Calculated properties

Au$_2$SbTe [R$\bar{3}$m] by DFT-PBEsol => V/N 23 Å³/atom
Sr$_6$Te$_4$SSe [C2/m] by MACE-MPA-0 (machine-learned potential) => V/N 35 Å³/atom
Ru$_4$Al [I4/m] by DFT-r2SCAN => V/N 14 Å³/atom
Ag$_2$Cu$_2$In [R$\bar{3}$m] by DFT-r2SCAN => V/N 16 Å³/atom
Ba2Sc2Au2Te5Se [Pm] by DFT-HSE06 => V/N 30 Å³/atom
Ni$_5$GaSe$_2$ [I4/mmm] by rVV10 => V/N 15 Å³/atom
KAuC$_2$ [P4/mmm] by DFT-PBEsol => V/N 23 Å³/atom
SrVSbO$_6$ [Cm] by DFT-r2SCAN => V/N 14 Å³/atom
Cs$_2$PbCl$_2$IBr [Fmm2] by PET-MAD-S 1.6 (machine-learned potential) => V/N 43 Å³/atom
In3Ga3As2Sb4 [C222] by SevenNet-l3i5 (machine-learned potential) => V/N 25 Å³/atom
HfC [P6$_3$/mmc] by DFT-PBEsol => V/N 13 Å³/atom
Ni$_{10}$InSn$_5$ [Immm] by DFT-HSE06 => V/N 14 Å³/atom
ordered CaGa$_3$Si$_{0.5}$Ge$_{0.5}$ [Amm2] by DFT-PBEsol => V/N 20 Å³/atom
L12 Pd$_3$Cu by DFT-r2SCAN => V/N 14 Å³/atom
ScNbO4 [C2/m] by DFT-PBEsol => V/N 14 Å³/atom
ordered Sc$_4$Pt$_3$Sn$_{0.5}$Ge$_{0.5}$ [Fmm2] by TM => V/N 19 Å³/atom
TaMoSe$_3$Te [Cm] by r2SCAN+rVV10 => V/N 23 Å³/atom
Sc$_2$PSbO$_8$ [Cmmm] by DFT-HSE06 => V/N 11 Å³/atom
LaNi3PtGa6 [Amm2] by DFT-r2SCAN => V/N 16 Å³/atom
Sr2SiO4 [P21/m] by DFT-HSE06 => V/N 15 Å³/atom
Ti$_3$Fe$_5$RuSi$_3$ [Imm2] by DFT-r2SCAN => V/N 12 Å³/atom
ordered Co$_2$AlSi$_{1.5}$Ge$_{0.5}$ [Cm] by DFT-PBEsol => V/N 12 Å³/atom
V$_2$S [P4/nmm] by rVV10 => V/N 15 Å³/atom
Sc$_2$Mn$_3$Cd$_4$ [Fmmm] by DFT-r2SCAN => V/N 19 Å³/atom